Task: estimate the vdW-DF3-opt2 result for CsRbLi₂Hg₂S₄ (space group Cmm2, #35) (remark: doubtful).
Answer: harmonic average of the effective mass of holes over crystal directions 1.325 m_e

Task: estimate the DFT (r2SCAN) result for In₄Al₂AsP₅ (space group P3m1, #156).
Answer: harmonic average of the effective mass of holes over crystal directions 0.247 m_e

Q: What does DFT (r2SCAN) give for Al₅P₃O₃ (space group Pmm2, #25)?
A: The harmonic average of the effective mass of holes over crystal directions is 0.420 m_e.

Q: What does TASK give for K₂MgBrClI₂ (space group Immm, #71)?
A: The harmonic average of the effective mass of holes over crystal directions is 1.499 m_e.

Task: estimate the optB86b-vdW result for Sn₂Cd₃SSe₄ (space group Imm2, #44).
Answer: harmonic average of the effective mass of holes over crystal directions 0.852 m_e

Q: What does DFT (r2SCAN) give for BeCdSi₂P₄ (space group I4̄, #82)?
A: The harmonic average of the effective mass of holes over crystal directions is 0.324 m_e, the modulus of rigidity (Hill average) is 56.27 GPa, the Hill-averaged Young's modulus is 139.9 GPa, the stiffness matrix element C11 is 143.5 GPa and the stiffness matrix element C12 is 60.54 GPa.

Task: estimate the r²SCAN+SOC result for CsZnScF6 (space group P312) (remark: doubtful).
Answer: harmonic average of the effective mass of holes over crystal directions 6.848 m_e

Task: estimate the DFT (r2SCAN) result for Ca₂SiSe₅ (space group Cm, #8).
Answer: harmonic average of the effective mass of holes over crystal directions 0.716 m_e, modulus of rigidity (Hill average) 10.90 GPa, Hill-averaged Young's modulus 29.51 GPa, Hill-averaged Poisson ratio 0.353 and vL (polycrystal) 3.504 km/s

Q: What does DFT (r2SCAN) give for KCa₂TaO₅ (space group Immm, #71) (remark: doubtful)?
A: The harmonic average of the effective mass of holes over crystal directions is 2.036 m_e.

Task: estimate the MS0 result for ZnTiF₆ (space group Fm3̄m, #225) (remark: doubtful).
Answer: harmonic average of the effective mass of holes over crystal directions 1.241 m_e

Task: estimate the r²SCAN+rVV10 result for SrCaGe2TeS3 (space group Pm).
Answer: harmonic average of the effective mass of holes over crystal directions 1.145 m_e

Q: What does DFT (LDA) give for Cd₂AlAsN₄ (space group Pmn2₁, #31) (remark: doubtful)?
A: The harmonic average of the effective mass of holes over crystal directions is 1.157 m_e.

Q: What does r²SCAN+D3(BJ) give for Hf₂Se₄Br₃Cl (space group P1, #1)?
A: The harmonic average of the effective mass of holes over crystal directions is 1.770 m_e, the maximum zone-centre phonon frequency ω_max of the modelled cell is 319.9 cm⁻¹ and the ΔH_mix relative to HfSe₂Cl₂ (P1̄) and HfSe₂Br₂ (P1̄) is 2.399 meV per atom.

Q: What does DFT (r2SCAN) give for Cs₃KH₄ (space group Cmmm, #65) (remark: doubtful)?
A: The harmonic average of the effective mass of holes over crystal directions is 0.782 m_e.

Task: estimate the DFT-PBEsol result for CsRb₂BiF₆ (space group R3, #146).
Answer: harmonic average of the effective mass of holes over crystal directions 2.891 m_e, modulus of rigidity (Hill average) 8.95 GPa, Hill-averaged Young's modulus 23.82 GPa, stiffness matrix element C11 43.18 GPa and stiffness matrix element C12 24.93 GPa

Task: estimate the AK13 result for NaSbS₂ (space group Pm, #6).
Answer: harmonic average of the effective mass of holes over crystal directions 0.140 m_e

Q: What does AM05 give for ZrGeO4 (space group Cmmm)?
A: The harmonic average of the effective mass of holes over crystal directions is 1.733 m_e.

Task: estimate the DFT-PBEsol result for TiSiC2 (space group Pmn21) (remark: doubtful).
Answer: harmonic average of the effective mass of holes over crystal directions 1.014 m_e

Task: estimate the vdW-DF-cx result for Be2Zn3Se4Te (space group R3m).
Answer: harmonic average of the effective mass of holes over crystal directions 0.331 m_e

Q: What does DFT (r2SCAN) give for Zn₅Se₂Te₃ (space group I4̄m2, #119)?
A: The harmonic average of the effective mass of holes over crystal directions is 0.259 m_e.

Q: What does optPBE-vdW give for Sr₃Al₂O₆ (space group I4/mmm, #139)?
A: The harmonic average of the effective mass of holes over crystal directions is 1.118 m_e.

Q: What does DFT (r2SCAN) give for Cd₂Zn₂S₃Se (space group Amm2, #38)?
A: The harmonic average of the effective mass of holes over crystal directions is 0.370 m_e.

Task: estimate the DFT (r2SCAN) result for MgCd₄S₅ (space group I4̄m2, #119).
Answer: harmonic average of the effective mass of holes over crystal directions 0.467 m_e

Q: What does HSE06+D3(BJ) give for LaY₃O₄Br₂I₂ (space group I4mm, #107)?
A: The harmonic average of the effective mass of holes over crystal directions is 0.789 m_e, the modulus of rigidity (Hill average) is 30.79 GPa, the Hill-averaged Young's modulus is 74.71 GPa, the maximum zone-centre phonon frequency ω_max of the modelled cell is 603.5 cm⁻¹, the ΔH_mix relative to Y₂O₂BrI (P4mm) and La₂O₂BrI (P4mm) is 5.795 meV per atom and the Hill-averaged Poisson ratio is 0.213.